DFT results

DFT-r2SCAN predicts that an interstitial O2 molecule in amorphous InGaZnO4 (cooled at 270 K/ps) (at a site beside a void where it rests at charge 0 as a triplet O2 molecule, with O bonded to no metal, and O bonded to In at 2.52 Å) (remark: a learned potential made the glass; not checked against measurements, and a related check on crystals missed; one site in one model; in a larger cell the conduction band may take its electrons) has a (0/−2) defect level below the bottom of the conduction band of 0.20 eV and a (−1/−2) defect level below the bottom of the conduction band of -0.03 eV.